DFT results

Q: What does r²SCAN with semicore states give for an In atom (bonded to 5 O at 2.07 to 2.18 Å) in amorphous-phase InGaZnO4 (defect-free, quenched sample 7) (remark: such values missed their lab check, which had only other elements; a learned potential made the glass)?
A: The quadrupole coupling C_Q of ¹¹⁵In is 191 MHz.